Crystal  Symmetry  Theory  Result
monoclinic Bi2Si2O7  C2/m  SevenNet-0+D3(BJ) (machine-learned potential)  volume 14.0 Å^3/atom
orthorhombic La4Pt3Cu  Pmm2  r²SCAN  D(E) averaged from about 0.4 eV below to about 0.4 eV above EF 0.777 states/eV per atom